unsupported 6-cation-layer HfO2 (100) slab cleaved from the antipolar Pbca phase, indexed with a = 10.0 Å, b = 5.2 Å, c = 5.0 Å, coverage of 2 H2O per 26 Å² on each surface; HSE06 on r2SCAN+rVV10 geometries (remark: not checked against measurements); energy relative to the bulk monoclinic (P21/c) phase and free H2O at 0 K 47.9 meV per cation; energy of the crystal that it was cut from relative to the bulk monoclinic (P21/c) phase 57.8 meV per cation
the gas-phase dissociative electron attachment e⁻ + SnH2(NH2) → SnH(NH2)⁻ + H; r2SCAN-D4//ωB97X-D3(BJ) (remark: not checked against measurements); thermochemical threshold energy at 0 K 0.96 eV
Ti(N(CH3)2)2Cl2* + AlH(CH3)2* → Ti(N(CH3)2)2Cl* + AlH(CH3)2Cl* on the Al-terminated γ-TiAl(110) surface; harmonic transition-state theory on optB88-vdW//rev-vdW-DF2 (remark: the same calculation in rev-vdW-DF2 missed its lab check on barriers; the saddle is only one stage's, and another may be higher; DFT didn't follow the whole path); log10 of the forward rate constant in s⁻¹ (200 °C, per site at unit coverages) 6.1; log10 of the forward rate constant in s⁻¹ (300 °C, per site at unit coverages) 7.5; log10 of the forward rate constant in s⁻¹ (400 °C, per site at unit coverages) 8.4
clean TiN(100) surface, reaction WCl5 → WCl4* + Cl* at a full inhibitor layer of bis(dimethylamino)dimethylsilane (bound by SiMe2(NMe2)2 → SiC4H12N* + C2H6N*; 1.1 per nm²), less one molecule per cell,, 1.78 nm² slab cell, gas phase at 10 Pa; transition-state theory on r2SCAN+rVV10 (remark: not checked against measurements; its electronic state is in doubt; with estimated vibrations); Arrhenius activation energy of the reaction from the adsorbed state (400 °C) 0.99 eV; log10 of the prefactor of the reaction from the adsorbed state in s⁻¹ (400 °C) 13.2; log10 of the rate constant of the reaction from the adsorbed state in s⁻¹ (400 °C) 5.8; log10 of the reverse rate constant in s⁻¹ (400 °C) 5.3; log10 of the forward rate per site in s⁻¹, ignoring the reverse reaction (400 °C) 4.0
rutile GeO2 (space group P42/mnm), Sb on Ge's site, charge +1, no free-carrier scattering, averaged over directions; r2SCAN + T-matrix and Boltzmann transport (remark: this method missed its lab check on dopants that give free carriers; the defect's scattering is probably a little low); threshold defect concentration (lowering the lattice thermal conductivity at 300 K by 10%) 1.1e+20 cm⁻³
gas-phase reaction PH2(OiPr) → PH3 + Me2CO; CCSD(T)//PBE0-D3(BJ) (remark: not checked against measurements); reaction enthalpy at 298 K 43.9 kJ/mol
one extra H2O molecule (intact or dissociated into two OH groups) in amorphous In-Ga-Zn-O (In:Ga:Zn = 5:1:3), at a site beside a void where it rests at charge 0 as two hydroxyls, with O bonded to Zn at 2.06 Å, In at 2.23 Å, In at 2.24 Å, and O bonded to Zn at 2.08 Å, In at 2.15 Å, In at 2.51 Å, Fermi level at the conduction band minimum, against water vapour; HSE06 (remark: a learned potential made the glass; not checked against measurements, and a related check on crystals missed; without dispersion; one site in one model); formation energy (charge 0) -0.76 eV
amorphous oxide of In and Ga in the atomic ratio 3:1, O atom (neighbours In at 2.04 Å (which has 4 O), In at 2.06 Å (5 O), In at 2.09 Å (5 O); 2.54 Å from the defect) at an O vacancy (charge 0; the missing O was bonded to 2 In and 1 Ga; nearest metals Ga at 1.6 Å, In at 2.2 Å, In at 2.6 Å, Ga at 3.0 Å and In at 3.6 Å); LAK with a full core hole on r2SCAN geometries (remark: such values missed their lab check; a learned potential made the glass); shift of the onset of the O K-edge absorption (relative to the same atom without the defect) -0.53 eV; shift of the centroid of the O K-edge absorption (relative to the same atom without the defect) 0.08 eV
gas-phase dissociative electron attachment e⁻ + Ta(NMe2)4 → Ta(NMe2)3 + NMe2⁻; PBE0-D3(BJ)//ωB97X-D3(BJ) (remark: not checked against measurements); thermochemical threshold energy at 0 K 3.20 eV
amorphous SiO2 with 4.1 OH per nm², reaction [C6H5O3P]H* + MoCl5 → [C6H5O3P]MoCl4* + HCl at a full inhibitor layer of phenylphosphonic acid (bound by PhPO3H2 + OH* → PC6H6O3* + H2O; 3.4 per nm²), 1.45 nm² cell; r2SCAN+rVV10 (remark: not checked against measurements; a chelated product may be lower; one patch of a glass that a learned potential made; the slab has a lower form); reaction energy (from the separated reactants to the separated products) 0.84 eV
pair of neutral Si and Y atoms in vacuum, lowest state found, referenced to the free atoms; scalar-relativistic MP2 (remark: not checked against measurements); interaction energy (1.2 Å apart) 49.14 eV; interaction energy (1.3 Å apart) 31.82 eV; interaction energy (1.4 Å apart) 20.52 eV; interaction energy (1.8 Å apart) 2.456 eV; interaction energy (2 Å apart) -0.285 eV; interaction energy (2.2 Å apart) -1.366 eV
gaseous Rh(NH2)(chd)⁺, cation of: amido(1,3-cyclohexadiene)rhodium; ωB97M-V//ωB97X-D3(BJ); ground-state spin multiplicity 2
a-InGaZnO4 model prepared by cooling at 270 K/ps, O atom (bonded to 3 In and 1 Ga; 3.98 Å from the defect) at an O vacancy (charge +2; the missing O was bonded to 2 In and 2 Zn; nearest metals In at 2.2 Å, In at 2.4 Å, Zn at 2.7 Å, Zn at 2.9 Å and Zn at 3.1 Å); r2SCAN (remark: such values missed their lab check; a learned potential made the glass); quadrupole coupling C_Q of ¹⁷O 2.50 MHz; field-gradient asymmetry η 0.67
baddeleyite (zirconium oxide), hydrogen in an interstitial position (H_i), q = +1; r2SCAN (remark: such values missed their lab check); initial-state O 1s binding-energy shift from the perfect crystal (one atom 1.0 Å from the defect's centre) 1.63 eV; initial-state O 1s binding-energy shift from the perfect crystal (one atom 1.9 Å from the defect's centre) 0.27 eV; initial-state O 1s binding-energy shift from the perfect crystal (one atom 2.3 Å from the defect's centre) 0.21 eV; initial-state O 1s binding-energy shift from the perfect crystal (one atom 2.5 Å from the defect's centre) 0.17 eV; initial-state O 1s binding-energy shift from the perfect crystal (one atom 2.7 Å from the defect's centre) 0.14 eV; initial-state O 1s binding-energy shift from the perfect crystal (mean over 2 atoms 2.8 Å from the defect's centre) 0.19 eV
gaseous Nb(OMe)⁻, quartet, anion of: methoxoniobium; ωB97X-D3(BJ); Hirshfeld charge on the Nb atom -0.60 e; Hirshfeld charge on the methoxo ligand -0.40 e; Hirshfeld spin population on the Nb atom 2.92; Hirshfeld spin population on the methoxo ligand 0.07
gas-phase ion-pair formation e⁻ + HCOOMe → CH3OCO⁺ + H⁻ + e⁻, parent molecule: methyl formate; PBE0-D3(BJ)//ωB97X-D3(BJ) (remark: not checked against measurements); thermochemical threshold energy at 0 K 10.95 eV
amorphous Si3N4 with 4.3 NH2 and 4.3 NH per nm², Mo(CO)6 adsorbed on a full inhibitor layer of 1,2,4-triazole (bound by triazole + NH2* → C2H2N3* + NH3; 3.4 per nm²), 1.16 nm² cell; transition-state theory on r2SCAN+rVV10 (remark: not checked against measurements; one patch of a glass that a learned potential made; the slab has a lower form; with estimated vibrations); Arrhenius activation energy of molecular desorption (250 °C) 0.55 eV; log10 of the prefactor of molecular desorption in s⁻¹ (250 °C) 16.4; log10 of the rate constant of molecular desorption in s⁻¹ (150 °C) 9.9; log10 of the rate constant of molecular desorption in s⁻¹ (250 °C) 11.1; log10 of the rate constant of molecular desorption in s⁻¹ (350 °C) 12.0
pristine C54-TiSi2(001), HfCl4 adsorbed on a full inhibitor layer of trimethoxy(propyl)silane (bound by Si(nPr)(OMe)3 → SiC5H13O2* + CH3O*; 1.3 per nm²), less one molecule per cell,, 1.57 nm² of surface per supercell; transition-state theory on r2SCAN+rVV10 (remark: not checked against measurements; the slab has a lower form; with estimated vibrations); Arrhenius activation energy of molecular desorption (250 °C) 3.79 eV; log10 of the prefactor of molecular desorption in s⁻¹ (250 °C) 17.6; log10 of the rate constant of molecular desorption in s⁻¹ (150 °C) -27.6; log10 of the rate constant of molecular desorption in s⁻¹ (250 °C) -18.9; log10 of the rate constant of molecular desorption in s⁻¹ (350 °C) -13.1
a-InGaZnO (In:Ga:Zn = 4:1:1), In atom (bonded to 5 O; to 6 O without the defect; 2.82 Å from the defect) at an O vacancy (charge +2; the missing O was bonded to 3 In and 1 Ga; nearest metals In at 2.2 Å, In at 2.4 Å, Ga at 2.6 Å, In at 2.8 Å and In at 3.8 Å); r2SCAN (remark: not checked against measurements; a learned potential made the glass; without the cell's charged background, about 0.2 eV higher per unit of positive charge; with the core hole its sign may differ); initial-state In 1s binding-energy shift (relative to its element's mean in the defect-free film) 0.23 eV; initial-state In 1s binding-energy shift (relative to the same atom without the defect) -0.10 eV
product complex for the gas-phase ligand-exchange reaction BBr3 + Al(CH3)3 → BBr2CH3 + Al(CH3)2Br, spin singlet; r2SCAN-D4//ωB97X-D3(BJ) (remark: not checked against measurements); enthalpy at 298 K relative to the separated reactants -165.9 kJ/mol
first transition state in the aqueous cleavage of the Si-O bond of Si(OH)2-O in the ring Si(OH)2O(SiH2O)2 (a cluster model of strained SiO2) by HF2⁻, 3 further explicit waters, etchant at 1 mol/L, associative path; at this point: Si-F forms; ωB97M-V/SMD//B3LYP-D4; Si-O Wiberg bond order (bond to the leaving group) 0.63; intrinsic atomic orbital charge on the central Si 1.90 e; intrinsic atomic orbital charge on the leaving O -1.03 e; Si-F Wiberg bond order (forming bond) 0.22
isolated slab of 4 cation layers cleaved from bulk brookite TiO2 parallel to (010), indexing cell: 9.2 × 5.4 × 5.1 Å, adsorbates: none; r2SCAN+rVV10 (remark: not checked against measurements); mean cation Bader charge in cation layer 1 (counted from the surface, mean of both faces) 2.26 e; mean cation Bader charge in cation layer 2 (counted from the surface, mean of both faces) 2.33 e
amorphous In-Ga-Zn oxide (In:Ga:Zn = 1:3:6), O atom (bonded to 1 Ga and 3 Zn; 3.56 Å from the defect) at interstitial H (charge +1; as a hydroxyl; nearest metals Ga at 2.4 Å, Zn at 2.4 Å, Ga at 2.6 Å, In at 2.9 Å and Ga at 3.1 Å); LAK on r2SCAN geometries (remark: such values missed their lab check; a learned potential made the glass); quadrupole coupling C_Q of ¹⁷O -2.09 MHz
bulk Ge (Fd-3m) containing Sn_Ge defects at a site fraction of 1.56% (6.8×10²⁰ cm⁻³), neutral dopants in a periodic supercell, undoped r2SCAN lattice parameters, without SOC, CBM taken at L; LAK on r2SCAN geometries (remark: not checked against measurements); shift of the valence band edge on doping (aligned at the host's cores) 0.022 eV; spectral weight kept by the valence band edge 99 %; share of the valence band edge on Sn 2.6 %; shift of the conduction band edge on doping (aligned at the host's cores) 0.017 eV; spectral weight kept by the conduction band edge 98 %; share of the conduction band edge on Sn 0.7 %
reaction MoCp(CO)2(NO)* → MoCp(CO)(NO)* + CO* on Mo(321) precovered with 1.8 (Cp) per nm², slab area 1.67 × 10⁻¹⁴ cm² per cell; harmonic transition-state theory on RPBE//rev-vdW-DF2 (remark: an adsorbed state may be short-lived; may be too fast, as any rise to the separated fragments isn't counted); log10 of the forward rate constant in s⁻¹ (200 °C) 8.1; log10 of the forward rate constant in s⁻¹ (300 °C) 8.9; log10 of the forward rate constant in s⁻¹ (400 °C) 9.5
gas-phase dissociation Ir(acac)(chd)⁺ → Ir(acac)⁺ + chd, acac: acetylacetonato, chd: 1,3-cyclohexadiene; ωB97M-V//ωB97X-D3(BJ) (remark: not checked against measurements); dissociation energy at 0 K 4.15 eV
benzotriazole adsorbed on bare Rh(111), adsorbed as the whole molecule, 1.01 per square nanometre; r2SCAN+rVV10; deformation energy of the surface 0.47 eV; deformation energy of the adsorbate 2.16 eV; interaction energy of the deformed adsorbate and surface -5.69 eV; nonlocal dispersion term of the adsorption energy -0.97 eV
aqueous cleavage of the Ge-H bond of GeH(GeH3)2-H (a cluster model of germanium) by water (helped by NH3), 1 M etchant, +3 explicit H2O, direct reaction, no adduct formed; ωB97M-V/SMD//B3LYP-D4 (remark: this method missed its lab check; ωB97M-V's barriers for Ge and SiGe are far above those from measured etch rates); Gibbs energy barrier at 25 °C (largest rise from the reactants or any minimum reached first) 149.1 kJ/mol; log10 of the Eyring rate per bond in s⁻¹ (25 °C, 1 mol/L of etchant) -13.3; log10 of the second-order Eyring rate constant per bond in L mol⁻¹ s⁻¹ (25 °C, dilute limit) -13.3
otherwise H-terminated Si(001)-2×1, band of the rock of SiH2 bonded to Ge and Si (mixed with the rock of SiH3 bonded to Si; motion of the slab's own bonds; one mode per cell) at the reacting site after the step Si2H6(g) → Si2H5* + H* (at the two atoms of one dimer (bare Si and bare Ge)), computational cell 2.4 nm² in area; r2SCAN+rVV10 (remark: the product may have lower forms; less sure, as it couples to atoms that were held); harmonic wavenumber 337 cm-1; harmonic wavenumber with D in place of H 245 cm-1
Ti(CH3CH(CH3)O)4/AlH(CH3)2 thermal ALD of Al3Ti on Al-terminated Al3Ti(110), doses: 10 Pa for 2 s then 100 Pa for 10 s, with 5 s purges; a mean-field microkinetic model on rev-vdW-DF2 (worse than guessing on published processes) (remark: this model missed its lab check; the model has no sink for the precursor's carbon, so any that stays limits growth; saturation is unsure, as dense layers rebuild the surface; the cycles deposit an excess of the co-reactant's metal, with solid C favoured; the co-reactant alone keeps depositing its own metal); net Al growth per cycle (400 °C) 1.8e+06 atoms/nm²; net Ti growth per cycle (400 °C) 0.00 atoms/nm²
gas-phase protolysis WOCl4 + (CH3)3CNH2 → WO((CH3)3CNH)Cl3 + HCl; transition-state theory with Eckart tunneling on r2SCAN-D4//ωB97X-D3(BJ) (remark: the same calculation in ωB97M-V missed its lab check on rates); log10 of the rate constant in cm³ molecule⁻¹ s⁻¹ (100 °C, high-pressure limit) -18.5; log10 of the rate constant in cm³ molecule⁻¹ s⁻¹ (200 °C, high-pressure limit) -17.8; log10 of the rate constant in cm³ molecule⁻¹ s⁻¹ (300 °C, high-pressure limit) -17.4; log10 of the rate constant in cm³ molecule⁻¹ s⁻¹ (400 °C, high-pressure limit) -17.0
clean ruthenium (0001) surface, methoxo(methyl)bis(methylcyclopentadienyl)hafnium adsorbed on a full inhibitor layer of butylphosphonic acid (bound by BuPO3H2 → PC4H10O3* + ½ H2; 5.7 per nm²), less one molecule per cell,, 1.57 nm² of surface per supercell; transition-state theory on rev-vdW-DF2//r2SCAN+rVV10 (remark: not checked against measurements; the reference layer relaxed to a lower form; with estimated vibrations); Arrhenius activation energy of molecular desorption (250 °C) 0.61 eV; log10 of the rate constant of molecular desorption in s⁻¹ (150 °C) 11.4; log10 of the rate constant of molecular desorption in s⁻¹ (250 °C) 12.9